{"formula": "BaOs4Sb12", "sg": "Im-3", "xc": "DFT (PBEsol)", "density of electronic states g(E) within roughly 0.4 eV on either side of the Fermi level [states/eV per atom]": 0.722}